SnSi2CGe2 [P3m1], at 2 GPa by DFT-PBEsol → ρ 5.459 g/cm³, ⟨d_NN⟩ 2.332 Å, shortest C nearest-neighbour distance 1.849 Å, largest C–ligand distance in the first coordination shell 2.267 Å, ΔV/V -11.30 %
cubic ordered Mg₀.₅Zn₀.₅O [Fd3̄m, No. 227] by DFT (r2SCAN) (remark: doubtful: it includes the strain energy of another functional's geometry) → ΔH_f -2.29 eV atom⁻¹
orthorhombic ordered Hf₀.₂₅Zr₀.₇₅S₂ [Amm2, No. 38] by DFT-PBE (remark: doubtful: it includes the strain energy of another functional's geometry) → ΔH_f -1.35 eV atom⁻¹
Ge5S4Se6 [P-3m1], +3.6% biaxial strain in the (0001) plane by rev-vdW-DF2 → atomic volume 21.9 Å³/atom